Computed values

crystal  symmetry  method  frequency of the lowest Γ-point optical mode (negative values denote imaginary frequencies) [1/cm]
triclinic ordered Sr2Cu2Te0.5S0.5Se2  P-1  MACE-MPA-0 (machine-learned potential)  45.04
monoclinic C4H10N2S4  P21/c  PET-OMAD-S+D3(BJ) (machine-learned potential)  55.52